First-principles data

| Crystal | Symmetry | Method | Density [g/cm³] | Energy above competing phases [meV/atom] | Cohesive energy [eV/atom] |
|---|---|---|---|---|---|
| Ba2 Na1 Po4 Tl1 | I-42m | r²SCAN+rVV10 | 7.52 | 58 | 3.32 |